Computed values

PET-OMat-S+D3(BJ) (machine-learned potential) gives tetragonal HfZr₂TiO₈ (hafnium zirconium titanium oxide) (space group P-42m, #111) (-1.5% (001) biaxial strain) a volume per atom of 10.7 Å3/atom.

MACE-MPA-0 (machine-learned potential) predicts that monoclinic CdCuO₂ (cadmium copper oxide) (space group P2₁/m, #11) has a volume per atom of 13.7 Å3/atom.

PET-OMat-S (machine-learned potential) gives tetragonal WGeSi (space group I4mm, #107) (at a pressure of 12 GPa) a volume per atom of 13.7 Å3/atom.

r2SCAN+rVV10 predicts that hexagonal Mo₂SSeTe₂ (space group P-6m2, #187) (P-6m2 ordered phase, 14% dissimilar pairs) has a volume per atom of 22.3 Å3/atom.

rSCAN predicts that CsCl-type AlPd (at a pressure of 20 GPa) has a volume per atom of 13.0 Å3/atom.

SevenNet-l3i5 (machine-learned potential) predicts that Zn4InGaO7 (space group P63/mmc) has a volume per atom of 12.3 Å3/atom.

DFT-PBE gives orthorhombic Pt₂NiGe₂ (platinum nickel germanide) (space group Amm2, #38) (under uniaxial strain of +1% in the [100] direction) a volume per atom of 15.6 Å3/atom.

DFT-PBE gives rhombohedral Zn₅S₄Se (space group R3m, #160) a volume per atom of 20.8 Å3/atom.